DFT results

formula & case & method & remark & standard reduction potential vs. SHE [V] \\
\hline
one-electron reduction of aqueous [TiOCl$_2$(OH)(H$_2$O)$_2$]⁻, with uptake of one H⁺, to [TiCl$_2$(OH)$_2$(H$_2$O)$_2$]⁻ & - & PBE0-D3(BJ)/SMD//B3LYP-D4 with no outer waters & the same calculation in ωB97M-V/SMD missed its lab check; the method's mean absolute error on like measurements is 0.38 V & -0.23 \\
[WOF$_3$(H$_2$O)$_2$]/[WF$_3$(OH)$_2$(H$_2$O)]⁻ half-cell couple (aq) & - & ωB97M-V/SMD//B3LYP-D4 with no outer waters and a literature proton hydration energy & this method missed its lab check; the method's mean absolute error on like measurements is 0.49 V; a species may have a lower form & -0.86 \\
single-electron reduction of the [TiOCl$_3$(H$_2$O)$_2$]⁻ anion to the [TiCl$_3$(OH)$_2$(H$_2$O)]²⁻ dianion in aqueous solution & - & ωB97M-V/SMD//B3LYP-D4 with no outer waters and a literature proton hydration energy & this method missed its lab check; the method's mean absolute error on like measurements is 0.49 V & -0.49 \\
the aqueous half-reaction [MoOCl2(OH)3]²⁻ + H⁺ + e⁻ ⇌ [MoCl2(OH)4]²⁻ & - & r2SCAN-D4/SMD//B3LYP-D4 with no outer waters & the same calculation in ωB97M-V/SMD missed its lab check; the method's mean absolute error on like measurements is 0.26 V & -0.39 \\
the aqueous half-reaction [Sn(HPO4)(OH)3(H2O)2]⁻ + 2 H⁺ + 2 e⁻ ⇌ [Sn(HPO4)(OH)(H2O)]⁻ + 3 H2O & ligand, in any protonation state: phosphate & ωB97M-V/SMD//B3LYP-D4 with no outer waters & this method missed its lab check; the method's mean absolute error on like measurements is 0.49 V & 0.32 \\
[TiF$_2$(OH)$_3$(H$_2$O)]¹⁻/²⁻ couple in aqueous solution & - & LC-ωPBE-D3(BJ)/SMD//B3LYP-D4 with no outer waters and a literature proton hydration energy & the same calculation in ωB97M-V/SMD missed its lab check; the method's mean absolute error on like measurements is 0.44 V & -1.45 \\
the aqueous half-reaction [Cu(C2H4NO2)2(H2O)2] + e⁻ ⇌ [Cu(C2H4NO2)2]⁻ + 2 H2O & ligand, in any protonation state: glycinate & ωB97M-V/SMD//B3LYP-D4 with 12 explicit outer waters & the method's mean absolute error on like measurements is 0.19 V & -0.34 \\
aqueous half-reaction [Ni(H2O2)(O2)(H2O)4]⁺ + e⁻ ⇌ [Ni(HO2)2(H2O)4] & ligand, in any protonation state: peroxide & ωB97M-V/SMD//B3LYP-D4 with no outer waters and a literature proton hydration energy & this method missed its lab check; the method's mean absolute error on like measurements is 0.49 V; a ligand is largely a radical, so the oxidation state is only formal & 0.35 \\
aqueous half-reaction [Cu(C2H3O2)3(H2O)2]⁻ + e⁻ ⇌ [Cu(C2H3O2)3]²⁻ + 2 H2O & ligand, in any protonation state: acetate & PBE0-D3(BJ)/SMD//B3LYP-D4 with 12 explicit outer waters & the method's mean absolute error on like measurements is 0.19 V & 0.04 \\
one-electron reduction of aqueous [WO$_2$Cl(OH)$_2$(H$_2$O)]⁻, with uptake of one H⁺, to [WOCl(OH)$_3$(H$_2$O)]⁻ & - & r2SCAN-D4/SMD//B3LYP-D4 with 12 explicit outer waters & the method's mean absolute error on like measurements is 0.30 V & -0.76 \\
reduction [Cr(NH$_3$)(H$_2$O)$_5$]³⁺ + e⁻ = [Cr(NH$_3$)(H$_2$O)$_5$]²⁺ in aqueous solution & - & PBE0-D3(BJ)/SMD//B3LYP-D4 with no outer waters and a literature proton hydration energy & the same calculation in ωB97M-V/SMD missed its lab check; the method's mean absolute error on like measurements is 0.38 V & 0.23 \\
the aqueous half-reaction [As(C2O4)(OH)4]⁻ + 2 H⁺ + 2 e⁻ ⇌ [As(C2O4)(OH)2]⁻ + 2 H2O & ligand, in any protonation state: oxalate & LC-ωPBE-D3(BJ)/SMD//B3LYP-D4 with no outer waters & the same calculation in ωB97M-V/SMD missed its lab check; the method's mean absolute error on like measurements is 0.44 V & 0.45 \\
aqueous [CuF(H$_2$O)$_5$]²⁺/⁺ couple & - & ωB97M-V/SMD//B3LYP-D4 with no outer waters and a literature proton hydration energy & this method missed its lab check; the method's mean absolute error on like measurements is 0.49 V & 3.39 \\
electrode reaction [TiF$_3$(OH)$_2$]⁻ + H$_2$O + H⁺ + e⁻ ⇄ [TiF$_3$(OH)(H$_2$O)$_2$]⁻ (aqueous) & - & PBE0-D3(BJ)/SMD//B3LYP-D4 with 12 explicit outer waters & the method's mean absolute error on like measurements is 0.19 V & -0.08 \\
the aqueous half-reaction [TiF5(H2O)]⁻ + e⁻ ⇌ [TiF5(H2O)]²⁻ & - & ωB97M-V/SMD//B3LYP-D4 with no outer waters and a literature proton hydration energy & this method missed its lab check; the method's mean absolute error on like measurements is 0.49 V & -0.91 \\